r2SCAN+rVV10 run on wurtzite AlN(0001) thin-film capacitor with its top and bottom Pt(111) electrodes shorted together, 8 cation planes thick, fcc Pt strained to fit the film, abrupt single-domain model, with 1/3 N removed and 1/3 O added for each outermost cation at its top interface, polarized away from the top interface, at the interface that the polarization points toward (remark: not checked against measurements; an electrode reconstructed) finished: Al(film)–Pt(electrode) contacts per unit interface area = 28.0 per nm², minimum distance between Al in the film and Pt in the electrode = 2.48 Å, average Al(film)–Pt(electrode) contact distance = 2.74 Å